LDA predicts that tetragonal ScGe<sub>2</sub>TaO<sub>8</sub> in I-4 (remark: doubtful: it includes the strain energy of another functional's geometry) has an energy of formation of -2.78 eV per atom.
LAK gives tetragonal Ru<sub>3</sub>Nb in I4/mmm (remark: doubtful: it includes the strain energy of another functional's geometry) an energy of formation of -0.08 eV per atom.